Simulation summary

At the DFT (r2SCAN) level, Rb2InBiIBr5 (space group P1) shows an energy of formation of -1.37 eV per atom.
According to DFT (r2SCAN), BaSrLa2Ag8 (space group No. 71) has an energy of formation of -0.28 eV per atom.
According to DFT (r2SCAN), MnWF6 (space group No. 148) has a calculated band gap of 0.31 eV.
At the DFT-PBEsol level, TiNbRh4Al2 (space group Pmm2) (on the lattice of TiNbCo4Al2) (remark: doubtful: the average over energy may be far from the value at the Fermi level itself, and can even change the other way) shows a density of states within about 0.2 eV of the Fermi level of 0.630 states/eV per atom.
At the DFT (r2SCAN) level, K2Cd2OSe2 (space group No. 12) ((010)-plane biaxial strain: -1.5%) shows a lowest optical phonon at the zone centre (negative if imaginary) of 65.30 cm⁻¹.
At the PET-OMAD-S (machine-learned potential) level, LaAuGa6 (space group P4/mmm) shows an elastic constant C44 of 32.58 GPa, a Poisson's ratio (Hill average) of 0.401, a longitudinal speed of sound in a polycrystal of 3.406 km/s, a transverse speed of sound in a polycrystal of 1.387 km/s and an elastic Debye temperature of 174.1 K.
According to rev-vdW-DF2, MoPt2 (space group I4/mmm) (remark: without LO-TO splitting) has a top optical phonon of 170 cm⁻¹.
At the DFT (r2SCAN) level, CsKRb2Li4Te4 (space group No. 107) ((001)-plane biaxial strain: -0.75%) shows a lattice constant a of 6.957 Å, a lattice constant c of 16.16 Å, a density of 3.741 g/cm³, a mean distance to the nearest neighbour of 3.131 Å, a shortest distance from Cs to its first shell of neighbours of 3.746 Å and a longest distance from Cs to its first shell of neighbours of 3.790 Å.
According to optB88-vdW, HfZrPtS6 (space group No. 8) (remark: doubtful: it includes the strain energy of another functional's geometry) has an energy of formation of -1.40 eV per atom.
According to rVV10, Cu2MoBr6 (space group No. 148) has an elastic constant C13 of 10.32 GPa, an elastic constant C33 of 33.29 GPa, an elastic constant C44 of 5.47 GPa, a largest spin moment on one atom of 1.793 μB and a Poisson's ratio (Hill average) of 0.344.
According to DFT (r2SCAN), FeCo2Ga3 (space group No. 123) (remark: doubtful: it relaxed to a cell whose proportions differ from the given one's by over 8%) has an energy of formation of -0.12 eV per atom.
At the DFT-PBEsol level, Bi4Se3 (space group R-3m) shows a density of 8.592 g/cm³, a mean distance to the nearest neighbour of 2.953 Å, a lattice constant a of 4.264 Å, a lattice constant c of 39.51 Å and a mean distance from the Se site to its first shell of neighbours of 2.978 Å. As measured, it has a = 4.27, c = 39.97 Å (laitakarite type).